[r2SCAN meta-GGA] Sr₅Ge₂Po₂ (Cmce): ρ = 5.37 g cm⁻³, formation energy ΔE_cp relative to the most competing phases = -18 meV atom⁻¹, E_coh per atom = 3.52 eV atom⁻¹